First-principles data

ordered Ge₀.₅Si₀.₅C in P-6m2, P-6m2 atomic arrangement with 50% mixed pairs; rev-vdW-DF2; total energy with respect to the P-6m2 configuration with 0% unlike-atom pairs: -24.59 meV atom⁻¹
Se1 Te1 W1 in P-3m1, P-3m1 atomic arrangement with 14% mixed pairs; rev-vdW-DF2; total energy with respect to the P-6m2 configuration with 0% unlike-atom pairs: -0.361 meV atom⁻¹